compound	space group	system	method	remark	result
Ti2PtPd	Cmmm	Cd substituting for Pd, 1 in 8	HSE	doubtful: the cell isn't fully relaxed	electronic DOS in a window of about ±0.4 eV centered on the Fermi energy 0.794 states/eV per atom
MgTiIrRh	F-43m	V_Ir^0, 32-atom cell, chemical potentials of the pure elements	HSE	doubtful: it includes the strain energy of another functional's geometry	ΔEf 3.3 eV
Rb2AcOsO6 (110)	Fm-3m	6.1 Å thick	HSE	-	work function φ 3.3 eV
Mg3CuAl3Ge2	P-62m	-	r2SCAN+D3(BJ)	-	volume per atom 17 Å³ per atom
ordered Cd0.75Zn0.25S0.5Se0.5 (010)	Amm2	15.8 Å thick	HSE	doubtful: it includes the strain energy of another functional's geometry	γ_surf 0.3 J m-2
Y5PtS4 (100)	I4/mmm	5.9 Å thick	GGA-PBEsol	-	electronic DOS in a window of about ±0.2 eV centered on the Fermi energy 0.719 states/eV per atom
CaLa2Ru	C2/m	-	r²SCAN	-	theoretical electronic band gap 0.0 eV
Sr2Ag2Ga	C2/c	-	HISS	-	electronic DOS in a window of about ±0.2 eV centered on the Fermi energy 0.498 states/eV per atom
Pt3Te8	R-3	(0001) surface, 7.2 Å film	GGA-PBEsol	-	electronic DOS in a window of about ±0.2 eV centered on the Fermi energy 0.495 states/eV per atom
AuZn5 (010)	P21/m	12.0 Å thick	r²SCAN	-	average nearest-neighbor distance 2.590 Å; slab thickness d between the centres of the outermost atoms 10.58 Å; separation of the closest pair of atoms 2.542 Å
V5GaB2	I4/mcm	v_V^0 (14-fold site), 32 atoms/cell	GGA-PBEsol	-	electronic DOS in a window of about ±0.4 eV centered on the Fermi energy 0.605 states/eV per atom
ordered ScAs0.5Sb0.5	P4/mmm	-	GGA-PBEsol	without LO-TO splitting	ω_max(Γ) 273 cm-1